| compound | system | functional | remark | transition level above valence band of amorphous In2O3 (+1/0) [eV] |
|---|---|---|---|---|
| substitutional Al on an In site with added F near the amorphous HfO2/amorphous In2O3 interface | z = 6.7 Å into amorphous In2O3, with z = 0 at interface 1 | HSE06 | one site in one model; one charge is only metastable; the glass itself may hold the carrier; includes a wider rearrangement of the stack; involves a charge at which the stack's own anions bond to each other; this method missed its lab check | 2.19 |